When gamma-NaAsSe₂ is calculated with r2SCAN+rVV10, the hull distance is 0.0 meV atom⁻¹, the cohesive energy (E_coh) is 3.04 eV per atom and the volumetric mass density is 4.16 g/cc.
We ran r2SCAN+U+rVV10 on TlTiSn₂Cl₈ (No. 2) and found that its E_f is -1.38 eV per atom.
When Sr₂PtAs₃ (No. 69) is calculated with r2SCAN+rVV10, the N(E_F) including spin-orbit coupling is 0.32 per eV per atom.
We ran r2SCAN on ZrIr₂Si₂ (No. 129) and found that its plasma frequency ω_p is 3.89 eV, its root-mean-square Fermi velocity is 3.86 ×10⁵ m/s, its electrical resistivity times electron MFP is 14.9 ×10⁻¹⁶ Ω m², its ω_p,min is 2.88 eV, its ħω_p (max) is 4.31 eV and its ρ_0λ along the best axis is 12.8 ×10⁻¹⁶ Ω m².